Ag3Hg2In3Te8 (space group P-4, No. 81)
functional: r2SCAN
r2SCAN high-frequency relative permittivity: 11.33

Hf2ZrN4 (space group Pnma, No. 62)
functional: HSE06
computed min. direct gap: 0.58 eV
computed band gap with SOC: 0.58 eV

ZnTa2N4 (space group Fd-3m, No. 227), (100) surface
functional: r2SCAN
remark: may be polar
surface energy σ: 1.62 J/m²

Cu2GeTeS2 (space group Imm2, No. 44), nickel incorporated on the copper sublattice
functional: the study of a defect (r²SCAN, along one configuration coordinate)
HR factor of the defect: 9.3
width of the acceptor-related luminescence band at room temperature: 0.21 eV

HgZn3O4 (space group Pmn2_1, No. 31)
functional: HSE06
lowest antisite pair formation energy: 0.23 eV

Pa3Mn2Al3 (space group Cmcm)
functional: r2SCAN
site magnetic moment (max.): 3.33 μB
magnetization: 0.28 T
unsigned degree of spin polarisation at E_F: 42 %
ferromagnetic stabilization energy relative to the lowest competing magnetic order: 4 meV per magnetic atom

ScHf5N5 (space group C2/m, No. 12), (010) surface
functional: LDA
surface energy σ: 1.90 J/m²

Mg2Ir5SiB2 (space group P4/mbm, No. 127)
functional: r2SCAN
formation energy per atom: -0.66 eV/atom

GdBrF2 (space group R-3m, No. 166)
functional: r2SCAN
theoretical density: 6.09 g cm⁻³
formation energy with respect to competing phases: -3 meV atom⁻¹
atomization energy per atom: 5.44 eV/atom

Ti3Rh5 (space group Pbam, No. 55)
functional: r2SCAN
spin polarization of the current (negative for minority spin): 0.00 %
lowest Drude plasma frequency in any crystal direction: 2.90 eV
largest plasma energy ħω_p along any direction: 3.33 eV
electron mean free path–resistivity product λρ_0: 18.7 10⁻¹⁶ Ω m²
resistivity–mean free path product along the most favorable axis: 15.9 10⁻¹⁶ Ω m²
resistivity–mean free path product along the least favorable axis: 22.8 10⁻¹⁶ Ω m²

Ba4MgTa10O30 (space group Imm2, No. 44)
functional: HSE06
formation energy per atom: -3.07 eV/atom

TiNbTe4 (space group P2/m, No. 10)
functional: vdW-DF3-opt2
mean atomic volume: 26.2 Å3/atom

Zn2Si2Sb3P (space group C2)
functional: r2SCAN
modulus of rigidity (G): 39 GPa
Young's modulus: 98 GPa

WCo7 (space group P-6m2, No. 187), iron interstitial
functional: r2SCAN
remark: with one Co atom pushed out of its site, with the framework broken
Fe binding energy (one added atom): -2.65 eV

PaPt3 (space group P6_3/mmc, No. 194)
functional: r2SCAN
theoretical density: 18.84 g cm⁻³
formation energy with respect to competing phases: -77 meV atom⁻¹
atomization energy per atom: 6.95 eV/atom
Fermi-level density of states: 0.43 per eV per atom

CuAgZn2 (space group P4/mmm, No. 123), neutral copper vacancy, μ_Cu at the Cu-rich limit
functional: r2SCAN
energy of formation: 0.32 eV